First-principles data

Task: estimate the DFT-r2SCAN result for a Ga atom (bonded to 4 O; 3.79 Å from the defect) at an O vacancy (charge 0; the missing O was bonded to 2 Ga and 1 Zn; nearest metals Ga at 1.6 Å, Zn at 1.7 Å, Ga at 2.8 Å, Zn at 3.0 Å and Ga at 3.2 Å) in a-GaZnO (Ga:Zn = 1:1) (remark: such values missed their lab check; a learned potential made the glass; the sign means little, as η is near 1).
Answer: ⁷¹Ga quadrupolar coupling constant C_Q 13.7 MHz and quadrupolar asymmetry 0.98